Calculated properties

With r2SCAN+rVV10, we obtain for the band of the bend of OH bonded to Hf and Si (one mode per cell) at the reacting site before the step O-H* + O-HfI3* → (O)2HfI2* + HI (earlier: HfI4 binds at O-H and loses I as HI) on amorphous SiO2 with 4.1 OH per nm² (1.5 nm² cell) (remark: not checked against measurements; one small patch, and a learned potential made the glass) an out-of-plane IR intensity per cell of 43 km/mol.